Q: What does HSE06@PBE give for Sn2ZrS6 (C2/m) (-2.25% biaxial strain in the (001) plane)?
A: The calculated band gap is 1.7 eV.

As measured, FeNi3 (Pm-3m) has a C11 of 246 GPa (298 K).
Task: estimate the DFT (PBE) result for awaruite (FeNi3).
Answer: density of states within about 0.2 eV of the Fermi level 0.766 states/eV per atom, mean Fermi velocity 3.165 10⁵ m/s, spin polarisation near the Fermi level -60.83 %, shear modulus (Hill average) 96.51 GPa, Young's modulus (Hill average) 248.6 GPa and elastic constant C11 275.2 GPa